crystal, case, functional, remark, result
SiCl4 adsorbed on bare β-Ga2O3(010), "coverage 0.73 per nm², intact", r2SCAN+rVV10, "the surface is metastable, as it has a lower form; at best metastable, as a reacted form is lower in r2SCAN+rVV10", "substrate deformation energy E_def,sub 1.91 eV; deformation energy of the adsorbate 3.58 eV; adsorbate-surface interaction energy E_int at the adsorbed geometry -7.63 eV; dispersion component of the adsorption energy from the nonlocal correlation functional -0.58 eV; ΔZPE of adsorption 0.03 eV; maximum adsorbate vibrational wavenumber (harmonic approximation) 661 1/cm"
CF₄(ads) on bare monoclinic-phase ZrO₂(1̄11), "molecular adsorbate, areal density 0.75 nm⁻²", r2SCAN+rVV10, -, "substrate deformation energy E_def,sub 0.01 eV; deformation energy of the adsorbate 0.01 eV; adsorbate-surface interaction energy E_int at the adsorbed geometry -0.44 eV; dispersion component of the adsorption energy from the nonlocal correlation functional -0.23 eV; ΔZPE of adsorption 0.02 eV; maximum adsorbate vibrational wavenumber (harmonic approximation) 1278 1/cm"
PH₃ over Ir(111) partly covered by a (2×2) O adlayer of one-quarter monolayer in fcc threefold hollows, "molecular adsorbate, areal density 0.98 nm⁻²", r2SCAN+rVV10, "at best metastable, as a reacted form is lower in r2SCAN+rVV10", "substrate deformation energy E_def,sub 0.13 eV; deformation energy of the adsorbate 0.12 eV; adsorbate-surface interaction energy E_int at the adsorbed geometry -2.57 eV; dispersion component of the adsorption energy from the nonlocal correlation functional -0.29 eV; ΔZPE of adsorption 0.13 eV; maximum adsorbate vibrational wavenumber (harmonic approximation) 2443 1/cm"
N2O adsorbed on bare Ru(0001), "coverage 0.99 per nm², intact", r2SCAN+rVV10, "at best metastable, as a reacted form is lower in r2SCAN+rVV10", "substrate deformation energy E_def,sub 0.27 eV; deformation energy of the adsorbate 4.95 eV; adsorbate-surface interaction energy E_int at the adsorbed geometry -6.63 eV; dispersion component of the adsorption energy from the nonlocal correlation functional -0.30 eV; ΔZPE of adsorption -0.04 eV; maximum adsorbate vibrational wavenumber (harmonic approximation) 889 1/cm"
"PH3 adsorbed on hydroxylated monoclinic HfO2(001), with 7.6 bridging OH per nm²", "coverage 0.95 per nm², intact", r2SCAN+rVV10, -, "substrate deformation energy E_def,sub 0.14 eV; deformation energy of the adsorbate 0.03 eV; adsorbate-surface interaction energy E_int at the adsorbed geometry -0.73 eV; dispersion component of the adsorption energy from the nonlocal correlation functional -0.21 eV; ΔZPE of adsorption 0.07 eV; maximum adsorbate vibrational wavenumber (harmonic approximation) 2455 1/cm"
"H₂O precursor or reactant on a dried a-SiO₂ film surface with strained, exposed Si and 1.4 free OH/nm²", "molecular adsorbate, areal density 0.69 nm⁻²", r2SCAN+rVV10, "one small patch, and a learned potential made the glass; the surface is metastable, as it has a lower form; at best metastable, as a reacted form is lower in r2SCAN+rVV10", "substrate deformation energy E_def,sub 1.33 eV; deformation energy of the adsorbate 0.13 eV; adsorbate-surface interaction energy E_int at the adsorbed geometry -2.59 eV; dispersion component of the adsorption energy from the nonlocal correlation functional -0.11 eV; ΔZPE of adsorption 0.14 eV; maximum adsorbate vibrational wavenumber (harmonic approximation) 3744 1/cm"
"Br₂ on a β-Si₃N₄(0001) substrate with NH₂ and NH areal densities of 6.0 and 6.0 nm⁻², respectively", "molecular adsorbate, areal density 0.67 nm⁻²", r2SCAN+rVV10, -, "substrate deformation energy E_def,sub 0.36 eV; deformation energy of the adsorbate 0.21 eV; adsorbate-surface interaction energy E_int at the adsorbed geometry -1.47 eV; dispersion component of the adsorption energy from the nonlocal correlation functional -0.24 eV; ΔZPE of adsorption 0.02 eV; maximum adsorbate vibrational wavenumber (harmonic approximation) 215 1/cm"
hydroxylated α-Al₂O₃(0001) (15.3 bridging OH per nm²) with adsorbed TiBr₄, "molecular adsorbate, areal density 0.73 nm⁻²", r2SCAN+rVV10, -, "substrate deformation energy E_def,sub 1.79 eV; deformation energy of the adsorbate 3.91 eV; adsorbate-surface interaction energy E_int at the adsorbed geometry -7.21 eV; dispersion component of the adsorption energy from the nonlocal correlation functional -0.65 eV; ΔZPE of adsorption 0.01 eV; maximum adsorbate vibrational wavenumber (harmonic approximation) 299 1/cm"
"Ta(NtBu)(NEt2)3 adsorbed on Si0.5Ge0.5(100)-(2×1), with one H on each dimer atom", "molecular adsorbate, areal density 0.41 nm⁻²", r2SCAN+rVV10, one random arrangement of the alloy, "substrate deformation energy E_def,sub 0.01 eV; deformation energy of the adsorbate 0.01 eV; adsorbate-surface interaction energy E_int at the adsorbed geometry -0.82 eV; dispersion component of the adsorption energy from the nonlocal correlation functional -0.66 eV"
"WCl₅ on mono-H-terminated Si(100)-(2×1), both dimer atoms carrying one H each", "molecular adsorbate, areal density 0.85 nm⁻²", r2SCAN+rVV10, -, "substrate deformation energy E_def,sub 0.14 eV; deformation energy of the adsorbate 0.30 eV; adsorbate-surface interaction energy E_int at the adsorbed geometry -1.21 eV; dispersion component of the adsorption energy from the nonlocal correlation functional -0.46 eV; ΔZPE of adsorption 0.02 eV; maximum adsorbate vibrational wavenumber (harmonic approximation) 393 1/cm"
Pt(MeCp)Me3 adsorbed on bare W(110), "molecular adsorbate, areal density 0.88 nm⁻²", r2SCAN+rVV10, "partly dissociated, with a bond stretched by over 18%; at best metastable, as a reacted form is lower in r2SCAN+rVV10", "substrate deformation energy E_def,sub 0.48 eV; deformation energy of the adsorbate 5.49 eV; adsorbate-surface interaction energy E_int at the adsorbed geometry -8.75 eV; dispersion component of the adsorption energy from the nonlocal correlation functional -1.19 eV"
"phenol adsorbed on hydroxylated anatase TiO2(001), with 4.7 terminal OH per nm²", "molecular adsorbate, areal density 0.78 nm⁻²", r2SCAN+rVV10, the real surface's reconstruction is left out, "substrate deformation energy E_def,sub 0.12 eV; deformation energy of the adsorbate 0.05 eV; adsorbate-surface interaction energy E_int at the adsorbed geometry -1.13 eV; dispersion component of the adsorption energy from the nonlocal correlation functional -0.35 eV"